DFT results

With HSE06 hybrid DFT, we obtain for Zn substituting for Mn in V2CrMn [P4/mmm] (1 in 8) a density of states within about 0.4 eV of the Fermi energy of 0.515 states/eV per atom.
Calculations on a Bi_Se center in ordered Mg0.5Cd0.25Hg0.25Se [I-42m] (site fraction 1/16) with r2SCAN meta-GGA (remark: doubtful) yield a net μ_spin per cell of 0.333 Bohr magnetons and a largest single-site spin moment (m_max) of 0.109 Bohr magnetons.
Calculations on a neutral Ca vacancy in CaSn2S5 [Pmmn] (32-atom cell) with r²SCAN+D3(BJ) yield a calculated largest spacing between adjacent energy levels near the Fermi level of 0.624 eV and a calculated highest occupied to lowest unoccupied eigenvalue gap of 0.624 eV.
Calculations on a (110) film of Ba3Ca (about 14 Å thick, with Eu for the outermost Ba) with r2SCAN meta-GGA yield a magnetic moment per atom of 2.9 μB/atom.
Calculations on an Ir_Pt center in SrPt2Cd4 [P42/mnm] (site fraction 1/8) with OFR2 yield a density of states within about 0.4 eV of the Fermi energy of 0.378 states/eV per atom.
With r²SCAN+D3(BJ), we obtain for a Te_I[0] center in InTeI [C2/m] (relative to the pure elements, supercell of 36 atoms) an E_form of 1.8 eV.
With r²SCAN+SOC, we obtain for a Mo_Cu center in CaCuO2 [P4/mmm] (site fraction 1/8) a substitution energy E_sub of -1.1 eV.
Calculations on the Ag5Se (10-10) surface [P-62m] (8.7 Å thick) with DFT (PBEsol) yield a surface energy of 0.8 J/m².
When TiTe2 (P-3m1) is measured, a = 3.757 Å (CdI2 type). With r²SCAN+D3(BJ), we obtain for 1T-TiTe2 [P-3m1] an a-axis length of 3.775 Å and a cell parameter along the c axis of 6.567 Å.
Calculations on a neutral Zr vacancy (site 1 of 3) in Hf2Zr5C7 [R-3m] (42-atom cell, from the pure elements) with DFT (PBEsol) yield an E_form of 9.7 eV.
Calculations on I substituting for Br in Sr3AsClBr2 [P4/mmm] (1 in 8) with r2SCAN meta-GGA yield a substitution energy E_sub of 0.8 eV.
With PET-OMat-S (machine-learned potential), we obtain for MgPtAs [F-43m] an average volume per atom of 19 Å³/atom.